Calculated properties

Ti<sub>8</sub>CoNi<sub>3</sub> (space group C2/m, No. 12) by r2SCAN (remark: doubtful: a missing or small moment may come from starting with too little spin, or none) → mass per unit volume 5.960 g/cm3, average nearest-neighbour interatomic distance 2.589 Å, average bond length from Co to its 8 closest atoms 2.586 Å, average bond length from Ni to its 8 closest atoms 2.600 Å
Mg<sub>3</sub>Al<sub>2</sub>SiO<sub>8</sub> (space group Cm, No. 8) by HSE06 → mass per unit volume 3.393 g/cm3, average nearest-neighbour interatomic distance 1.839 Å, a 16.62 Å, b-axis lattice constant 3.012 Å, cell parameter along the c axis 5.558 Å, conventional unit-cell parameter β 95.32 °
Nb<sub>4</sub>CoPt<sub>3</sub>Ge<sub>4</sub> (space group Pm, No. 6) by r2SCAN → mass per unit volume 11.68 g/cm3, average nearest-neighbour interatomic distance 2.504 Å, a 6.484 Å, b-axis lattice constant 3.849 Å, cell parameter along the c axis 7.443 Å, conventional unit-cell parameter β 90.37 °
Ta3CuAu2Zn6 (space group Cmmm) by r2SCAN → mass per unit volume 12.67 g/cm3, average nearest-neighbour interatomic distance 2.697 Å, a 4.002 Å, b-axis lattice constant 12.08 Å, cell parameter along the c axis 7.551 Å, average bond length from Cu to its 12 closest atoms 2.716 Å
Ti<sub>3</sub>Nb<sub>3</sub>Ge<sub>4</sub> (space group Amm2, No. 38) by r2SCAN → mass per unit volume 7.261 g/cm3, average nearest-neighbour interatomic distance 2.580 Å, a 3.509 Å, b-axis lattice constant 9.612 Å, cell parameter along the c axis 9.669 Å, average bond length from Nb to its 4 closest atoms 2.675 Å
Ta3V3Pt2 (space group R32) by PBEsol → mass per unit volume 14.73 g/cm3, average nearest-neighbour interatomic distance 2.549 Å, a 7.004 Å, cell parameter along the c axis 8.644 Å, average bond length from V to its 14 closest atoms 2.879 Å, average bond length from Ta to its 14 closest atoms 2.892 Å
Ti<sub>6</sub>Ru<sub>4</sub>CuRh (space group I4/mmm, No. 139) by r2SCAN → mass per unit volume 8.188 g/cm3, average nearest-neighbour interatomic distance 2.651 Å, a 4.359 Å, cell parameter along the c axis 18.32 Å, average bond length from Cu to its 8 closest atoms 2.667 Å, average bond length from Rh to its 8 closest atoms 2.667 Å
Cd2AlGaBi2Te2 (space group Pm) by r2SCAN → mass per unit volume 6.150 g/cm3, average nearest-neighbour interatomic distance 2.737 Å, average bond length from Ga to its 4 closest atoms 2.743 Å, average bond length from Al to its 4 closest atoms 2.738 Å
Sc<sub>4</sub>HfTi<sub>3</sub>Ir<sub>6</sub> (space group Cm, No. 8) by r2SCAN → mass per unit volume 10.96 g/cm3, average nearest-neighbour interatomic distance 2.681 Å, a 15.06 Å, b-axis lattice constant 4.416 Å, cell parameter along the c axis 7.649 Å, conventional unit-cell parameter β 99.76 °
BaCaZn<sub>4</sub>O<sub>6</sub> (space group C2/m, No. 12) by HSE06 → mass per unit volume 5.861 g/cm3, average nearest-neighbour interatomic distance 2.099 Å, a 5.464 Å, b-axis lattice constant 10.47 Å, cell parameter along the c axis 5.459 Å, conventional unit-cell parameter β 103.9 °
ordered Ta<sub>0.25</sub>Nb<sub>0.75</sub>Ni (space group I4mm, No. 107) by r2SCAN → mass per unit volume 10.04 g/cm3, average nearest-neighbour interatomic distance 2.574 Å, a 4.458 Å, cell parameter along the c axis 11.55 Å, average bond length from Ta to its 14 closest atoms 2.877 Å, average bond length from Nb to its 14 closest atoms 2.879 Å
HfZrPt<sub>2</sub>GaBi (space group I-4, No. 82) by HSE06 → mass per unit volume 12.33 g/cm3, average nearest-neighbour interatomic distance 2.676 Å, a 6.330 Å, cell parameter along the c axis 12.62 Å, average bond length from Zr to its 10 closest atoms 2.995 Å, average bond length from Hf to its 10 closest atoms 2.990 Å